Computed values

Boltzmann transport at a constant relaxation time (r2SCAN's bands fitted to HSE06's, with spin-orbit coupling) predicts that BiSc3S6 [P21/m] (temperature: 900, bands: hse06, doping: 19) has a Seebeck coefficient with 10¹⁹ holes per cm³ at 900 K from the bands alone of 472 μV/K, a conductivity mass with 10¹⁹ holes per cm³ at 900 K of 1.44 mₑ, a complexity factor with 10¹⁹ holes per cm³ at 900 K of 0.9, a peak power factor with holes at 900 K for 10 fs of 19.3 μW/(cm K²), a peak power factor with holes at 900 K for 10 fs along the best axis of 49.2 μW/(cm K²) and a ratio of the best axis's peak power factor with holes at 900 K to the worst axis's at that doping of 11.9.
Boltzmann transport at a constant relaxation time (r2SCAN's bands fitted to HSE06's, with spin-orbit coupling) predicts that Mg3ZnSe4 [P-43m] (temperature: 900, bands: hse06, doping: 19) has a Seebeck coefficient with 10¹⁹ holes per cm³ at 900 K from the bands alone of 539 μV/K, a conductivity mass with 10¹⁹ holes per cm³ at 900 K of 1.35 mₑ, a complexity factor with 10¹⁹ holes per cm³ at 900 K of 2.1, a peak power factor with holes at 900 K for 10 fs of 54.6 μW/(cm K²), a peak power factor with holes at 900 K for 10 fs along the best axis of 54.6 μW/(cm K²) and a ratio of the best axis's peak power factor with holes at 900 K to the worst axis's at that doping of 1.0.
Boltzmann transport at a constant relaxation time (r2SCAN's bands fitted to HSE06's, with spin-orbit coupling) gives BaCu2GeS4 [P3_121] (temperature: 900, bands: hse06, doping: 19) a Seebeck coefficient with 10¹⁹ holes per cm³ at 900 K from the bands alone of 485 μV/K, a conductivity mass with 10¹⁹ holes per cm³ at 900 K of 1.97 mₑ, a complexity factor with 10¹⁹ holes per cm³ at 900 K of 0.6, a peak power factor with holes at 900 K for 10 fs of 16.4 μW/(cm K²), a peak power factor with holes at 900 K for 10 fs along the best axis of 18.1 μW/(cm K²) and a ratio of the best axis's peak power factor with holes at 900 K to the worst axis's at that doping of 1.4.
Boltzmann transport at a constant relaxation time (r2SCAN's bands fitted to HSE06's, with spin-orbit coupling) gives Pb2SeS [R-3m] (temperature: 900, bands: hse06, doping: 19) a Seebeck coefficient with 10¹⁹ holes per cm³ at 900 K from the bands alone of 211 μV/K, a conductivity mass with 10¹⁹ holes per cm³ at 900 K of 0.17 mₑ, a complexity factor with 10¹⁹ holes per cm³ at 900 K of 3.5, a peak power factor with holes at 900 K for 10 fs of 112.1 μW/(cm K²), a peak power factor with holes at 900 K for 10 fs along the best axis of 112.9 μW/(cm K²) and a ratio of the best axis's peak power factor with holes at 900 K to the worst axis's at that doping of 1.0.
Boltzmann transport at a constant relaxation time (r2SCAN's bands fitted to HSE06's, with spin-orbit coupling) predicts that Al2SiTe [I-42d] (temperature: 900, bands: hse06, doping: 19) has a Seebeck coefficient with 10¹⁹ holes per cm³ at 900 K from the bands alone of 469 μV/K, a conductivity mass with 10¹⁹ holes per cm³ at 900 K of 0.58 mₑ, a complexity factor with 10¹⁹ holes per cm³ at 900 K of 3.3, a peak power factor with holes at 900 K for 10 fs of 66.4 μW/(cm K²), a peak power factor with holes at 900 K for 10 fs along the best axis of 67.1 μW/(cm K²) and a ratio of the best axis's peak power factor with holes at 900 K to the worst axis's at that doping of 1.0.